Simulation summary

Compound, Case, Theory, Remark, Result
substitutional Ir at the Nb site 3.3 Å below the Si-terminated NbSi₂(101̄2) surface, -, RPBE on rescaled rev-vdW-DF2 geometries, the same calculation in rev-vdW-DF2 missed its lab check on pure metals, substitution energy of Ir for Nb relative to bulk Ir and bulk Nb 0.63 eV; segregation energy relative to the equivalent site 4.1 Å below the surface (negative if this site is favored) -0.33 eV
H in place of one Rh atom in the top plane of the stepped Rh(211) surface, "H sits at the side of the vacancy, whose formation is included", BEEF-vdW on rescaled rev-vdW-DF2 geometries, the same calculation in rev-vdW-DF2 missed its lab check on pure metals, "ΔE_sub for H replacing Rh, gas-phase ½ H₂ and solid Rh references -0.04 eV; segregation energy relative to the equivalent site 4.5 Å below the surface (negative if this site is favored) -1.92 eV"
Ag substituting for one Ti atom at a depth of 4.5 Å in Ti(0001), -, RPBE on rescaled rev-vdW-DF2 geometries, "the same calculation in rev-vdW-DF2 missed its lab check on pure metals; magnetic, but relaxed without spin", substitution energy of Ag for Ti relative to bulk Ag and bulk Ti 0.23 eV
S in place of one Mo atom 2.4 Å below the Si-terminated hexagonal MoSi2(10-11) surface, S relaxes off the site, BEEF-vdW on rescaled rev-vdW-DF2 geometries, "the same calculation in rev-vdW-DF2 missed its lab check on pure metals; metastable, as a structure with a displaced host atom lies over 1 eV lower", "energy to replace one molybdenum atom with sulfur, using gaseous H₂S minus H₂ as the source and solid molybdenum as the sink 3.88 eV; segregation energy relative to the equivalent site 4.6 Å below the surface (negative if this site is favored) -0.34 eV"
Rh substituting for one W atom at a depth of 2.2 Å in W(110), -, BEEF-vdW on rescaled rev-vdW-DF2 geometries, the same calculation in rev-vdW-DF2 missed its lab check on pure metals, substitution energy of Rh for W relative to bulk Rh and bulk W 0.80 eV; segregation energy relative to the equivalent site 4.4 Å below the surface (negative if this site is favored) -0.05 eV
Ni/Si-terminated NiSi(010) with one Ni atom 1.6 Å below the surface replaced by Ga, lattice parameters b < a < c, RPBE on rescaled rev-vdW-DF2 geometries, "the same calculation in rev-vdW-DF2 missed its lab check on pure metals; metastable, as a structure with a displaced host atom lies lower", Ga_Ni defect formation energy with chemical potentials from gas-phase GaH₃ minus 3/2 H₂ for Ga and the ferromagnetic elemental solid for Ni 0.75 eV; segregation energy relative to the equivalent site 5.0 Å below the surface (negative if this site is favored) -0.47 eV
Cu in place of one Ti atom 5.1 Å below the Si/Ti-terminated TiSi(210) surface, axes b < c < a, BEEF-vdW on rescaled rev-vdW-DF2 geometries, the same calculation in rev-vdW-DF2 missed its lab check on pure metals, substitution energy of Cu for Ti relative to bulk Cu and bulk Ti 2.84 eV
Ru/Si-terminated CsCl-type RuSi(110) surface with one top-plane Si atom replaced by Sc, -, RPBE on rescaled rev-vdW-DF2 geometries, the same calculation in rev-vdW-DF2 missed its lab check on pure metals, substitution energy of Sc for Si relative to bulk Sc and bulk Si -0.86 eV; segregation energy relative to the equivalent site 4.2 Å below the surface (negative if this site is favored) -0.28 eV
substitutional beryllium on an niobium site in a-Ni₆₀Nb₄₀, site-averaged, r2SCAN meta-GGA, not checked against measurements; a learned potential made the glass; only 2 sites gave a value, substitution energy relative to bulk Be and bulk Nb 0.70 eV
Ni in place of one Ti atom 2.8 Å below the Si/Ti-terminated C54-TiSi2(131) surface, axes a < b < c, r2SCAN+rVV10 on rescaled rev-vdW-DF2 geometries, the same calculation in rev-vdW-DF2 missed its lab check on pure metals, formation energy of substitutional Ni with respect to elemental solid Ti and ferromagnetic bulk Ni 2.14 eV; segregation energy relative to the equivalent site 4.6 Å below the surface (negative if this site is favored) 0.19 eV
indium incorporated substitutionally at one lattice site 3.4 Å into ferromagnetic nickel from its (100) surface, -, BEEF-vdW on rescaled rev-vdW-DF2 geometries, the same calculation in rev-vdW-DF2 missed its lab check on pure metals, In_Ni defect formation energy with chemical potentials from gas-phase InH₃ minus 3/2 H₂ for In and the ferromagnetic elemental solid for Ni -1.72 eV; segregation energy relative to the equivalent site 5.2 Å below the surface (negative if this site is favored) 0.01 eV
substitutional Rh replacing one Ti atom at a depth of 0.2 Å beneath the TiN(100) surface, -, BEEF-vdW on rescaled rev-vdW-DF2 geometries, the same calculation in rev-vdW-DF2 missed its lab check on pure metals, substitution energy of Rh for Ti relative to bulk Rh and bulk Ti 4.42 eV; segregation energy relative to the equivalent site 4.2 Å below the surface (negative if this site is favored) -1.14 eV
substitutional gallium on an tantalum site in a-Ta₃₉Al₁₄N₄₇, site-averaged, r2SCAN meta-GGA, not checked against measurements; a learned potential made the glass, substitution energy relative to bulk Ga and bulk Ta 2.14 eV
substitutional bismuth on an titanium site in a-Ru₅₀Ti₅₀, site-averaged, PBEsol on r2SCAN geometries, not checked against measurements; a learned potential made the glass; only 1 site gave a value, substitution energy relative to bulk Bi and bulk Ti 1.82 eV
H in place of one Al atom 2.8 Å below the Al-terminated RuAl(100) surface, "H sits at the side of the vacancy, whose formation is included", RPBE on rescaled rev-vdW-DF2 geometries, the same calculation in rev-vdW-DF2 missed its lab check on pure metals, "ΔE_sub for H replacing Al, gas-phase ½ H₂ and solid Al references 3.75 eV; segregation energy relative to the equivalent site 5.8 Å below the surface (negative if this site is favored) -0.19 eV"
Rh in place of one Al atom in the top plane of the Al/Co-terminated CoAl(110) surface, -, BEEF-vdW on rescaled rev-vdW-DF2 geometries, the same calculation in rev-vdW-DF2 missed its lab check on pure metals, substitution energy of Rh for Al relative to bulk Rh and bulk Al 1.57 eV; segregation energy relative to the equivalent site 4.1 Å below the surface (negative if this site is favored) -0.61 eV
substitutional Cu at the Ti site 0.2 Å below the Si/Ti-terminated Ti₅Si₃(0001) surface, -, BEEF-vdW on rescaled rev-vdW-DF2 geometries, the same calculation in rev-vdW-DF2 missed its lab check on pure metals, substitution energy of Cu for Ti relative to bulk Cu and bulk Ti 0.59 eV; segregation energy relative to the equivalent site 5.1 Å below the surface (negative if this site is favored) -1.28 eV
Hf on W's site in amorphous W64B20N16, mean over sites, r2SCAN meta-GGA, not checked against measurements; a learned potential made the glass, substitution energy relative to bulk Hf and bulk W -0.64 eV
one Pd-for-Al substitution 5.3 Å deep in Al₃Ta(110) with Al termination, -, rev-vdW-DF2, this method missed its lab check on pure metals, substitution energy of Pd for Al relative to bulk Pd and bulk Al -0.30 eV
substitutional Sb at the Si site 0.4 Å below the Sc-terminated ScSi(010) surface, "cell axes ordered c < a < b, Sb displaced from the lattice site after relaxation", BEEF-vdW on rescaled rev-vdW-DF2 geometries, "the same calculation in rev-vdW-DF2 missed its lab check on pure metals; run without spin, though it may be magnetic", "substitution energy of Sb for Si (Sb referenced to gas-phase SbH₃ minus 3/2 H₂, Si to solid Si) -1.36 eV"
Ti in place of one Ta atom 0.6 Å below the N-terminated ε-TaN(10-11) surface, -, RPBE on rescaled rev-vdW-DF2 geometries, the same calculation in rev-vdW-DF2 missed its lab check on pure metals, substitution energy of Ti for Ta relative to bulk Ti and bulk Ta -1.24 eV; segregation energy relative to the equivalent site 3.7 Å below the surface (negative if this site is favored) -0.25 eV
Rh-doped Ru(0001) (one substitutional Rh in the topmost layer), -, r2SCAN+rVV10 on rescaled rev-vdW-DF2 geometries, the same calculation in rev-vdW-DF2 missed its lab check on pure metals, substitution energy of Rh for Ru relative to bulk Rh and bulk Ru -0.26 eV; segregation energy relative to the equivalent site 4.2 Å below the surface (negative if this site is favored) -0.22 eV
substitutional tantalum on an zirconium site in a-ZrB₂, site-averaged, PBEsol on r2SCAN geometries, not checked against measurements; a learned potential made the glass, substitution energy relative to bulk Ta and bulk Zr 0.57 eV
substitutional Nb at the Ir site 2.3 Å below the Al/Ir-terminated IrAl(110) surface, -, rev-vdW-DF2, this method missed its lab check on pure metals, substitution energy of Nb for Ir relative to bulk Nb and bulk Ir 1.55 eV; segregation energy relative to the equivalent site 4.4 Å below the surface (negative if this site is favored) -1.11 eV
substitutional silicon on an hafnium site in a-Hf₄₁Si₁₁N₄₈, site-averaged, RPBE on r2SCAN geometries, not checked against measurements; a learned potential made the glass, substitution energy relative to bulk Si and bulk Hf 2.46 eV
substitutional lanthanum on an tantalum site in a-Ni₅₀Ta₅₀, site-averaged, PBEsol on r2SCAN geometries, not checked against measurements; a learned potential made the glass; only 2 sites gave a value, substitution energy relative to bulk La and bulk Ta 2.32 eV
Na on Zr's site in amorphous Cu50Zr50, mean over sites, r2SCAN meta-GGA, not checked against measurements; a learned potential made the glass; only 1 site gave a value, substitution energy relative to bulk Na and bulk Zr 1.65 eV
substitutional titanium on an ruthenium site in a-Ru₅₀Ti₅₀, site-averaged, RPBE on r2SCAN geometries, not checked against measurements; a learned potential made the glass, substitution energy relative to bulk Ti and bulk Ru 0.16 eV
Ir-doped Pd(100) (one substitutional Ir in the topmost layer), -, BEEF-vdW on rescaled rev-vdW-DF2 geometries, the same calculation in rev-vdW-DF2 missed its lab check on pure metals, substitution energy of Ir for Pd relative to bulk Ir and bulk Pd 0.99 eV; segregation energy relative to the equivalent site 3.9 Å below the surface (negative if this site is favored) 0.55 eV
iridium incorporated substitutionally at one lattice site 1.9 Å into ferromagnetic cobalt from its (0001) surface, -, r2SCAN+rVV10 on rescaled rev-vdW-DF2 geometries, the same calculation in rev-vdW-DF2 missed its lab check on pure metals, "Ir_Co defect formation energy (μ_Ir from solid Ir, μ_Co from ferromagnetic bulk Co) 0.15 eV; segregation energy relative to the equivalent site 4.0 Å below the surface (negative if this site is favored) 0.13 eV"
substitutional hafnium on an tungsten site in a-W₄N, site-averaged, PBEsol on r2SCAN geometries, not checked against measurements; a learned potential made the glass, substitution energy relative to bulk Hf and bulk W -0.33 eV
Pd in place of one Si atom in the top plane of the Si-terminated TaSi2(10-12) surface, -, RPBE on rescaled rev-vdW-DF2 geometries, the same calculation in rev-vdW-DF2 missed its lab check on pure metals, substitution energy of Pd for Si relative to bulk Pd and bulk Si 0.82 eV; segregation energy relative to the equivalent site 4.2 Å below the surface (negative if this site is favored) -0.37 eV